an intermediate of the gas-phase ligand exchange WOF4 + TiCl4 → WOClF3 + TiCl3F, singlet, with both the old and the new bonds
functional: PW6B95-D3(BJ)//ωB97X-D3(BJ)
remark: not checked against measurements
enthalpy at 298 K relative to the separated reactants: -27.9 kJ/mol

product complex of the gas-phase protolysis Pt(CH2CHCH2)2 + CH3C(O)OH → Pt(CH2CHCH2)(CH3C(O)O) + CH3CHCH2, singlet state
functional: PBE0-D3(BJ)//ωB97X-D3(BJ)
remark: not checked against measurements
enthalpy at 298 K relative to the separated reactants: -48.3 kJ/mol

reactant complex of the gas-phase reaction MoO2(acac)2 + SiH3NHSiH3 → MoO(N(SiH3)2)(acac)2(OH), singlet; second reactant: a molecular model of an imide bridge; surface modeled: silicon nitride; acac: acetylacetonate
functional: PW6B95-D3(BJ)//ωB97X-D3(BJ)
remark: not checked against measurements
enthalpy at 298 K relative to the separated reactants: -36.5 kJ/mol

pre-reaction complex of the gas-phase protolysis TaCl5 + CH3C(O)OH → Ta(CH3C(O)O)Cl4 + HCl, singlet state
functional: PW6B95-D3(BJ)//ωB97X-D3(BJ)
remark: not checked against measurements
enthalpy at 298 K relative to the separated reactants: -94.2 kJ/mol

product complex of the gas-phase abstraction Cu(dmap)2 + OH → Cu(CH3N(CH2)CH2CH(CH3)O)(dmap) + H2O, singlet; dmap: 1-dimethylamino-2-propoxide
functional: PW6B95-D3(BJ)//ωB97X-D3(BJ)
remark: not checked against measurements
enthalpy at 298 K relative to the separated reactants: -213.9 kJ/mol

reactant complex of the gas-phase reaction Mo(cyclo[CH2CHCHCHCHCHCH])(CO)2 + Si(OH)(CH3)(OSiH3)2 → MoH(cyclo[CH2CHCHCHCHCHCH])(OSi(CH3)(OSiH3)2)(CO)2, singlet; second reactant: a molecular model of a silanol beside a methyl; surface modeled: a low-k organosilicate
functional: PW6B95-D3(BJ)//ωB97X-D3(BJ)
remark: not checked against measurements
enthalpy at 298 K relative to the separated reactants: -130.6 kJ/mol

reactant complex of the gas-phase abstraction Rh(EtCp)(chd) + OH → Rh(cyclo[C(CHCH3)CHCHCHCH])(chd) + H2O, doublet; chd: 1,3-cyclohexadiene
functional: r2SCAN-D4//ωB97X-D3(BJ)
remark: not checked against measurements
enthalpy at 298 K relative to the separated reactants: -155.5 kJ/mol

reactant complex of the gas-phase addition Mo((CH3)3CN)2Cl2 + H2O → Mo((CH3)3CNH)((CH3)3CN)(OH)Cl2, singlet state
functional: r2SCAN-D4//ωB97X-D3(BJ)
remark: not checked against measurements
enthalpy at 298 K relative to the separated reactants: -38.5 kJ/mol

reactant complex of the gas-phase ligand exchange Hf(N(CH3)2)4 + SiCl4 → Hf(N(CH3)2)3Cl + SiCl3N(CH3)2, singlet state
functional: PW6B95-D3(BJ)//ωB97X-D3(BJ)
remark: not checked against measurements
enthalpy at 298 K relative to the separated reactants: -68.8 kJ/mol

pre-reaction complex for the gas-phase abstraction reaction HfI4 + SiCl3 → HfI3 + SiCl3I, S = 1/2
functional: PBE0-D3(BJ)//ωB97X-D3(BJ)
remark: not checked against measurements; strong spin-orbit coupling is left out
enthalpy at 298 K relative to the separated reactants: -41.2 kJ/mol

reactant complex of the gas-phase protolysis Mo(N(CH3)2)4 + CH3CH(CH3)OH → Mo(CH3CH(CH3)O)(N(CH3)2)3 + HN(CH3)2, singlet state
functional: PW6B95-D3(BJ)//ωB97X-D3(BJ)
remark: not checked against measurements
enthalpy at 298 K relative to the separated reactants: -23.1 kJ/mol

reactant complex of the gas-phase abstraction MoHCp(CO)3 + CH3 → MoCp(CO)3 + CH4, S = 1/2
functional: r2SCAN-D4//ωB97X-D3(BJ)
remark: not checked against measurements
enthalpy at 298 K relative to the separated reactants: -3.1 kJ/mol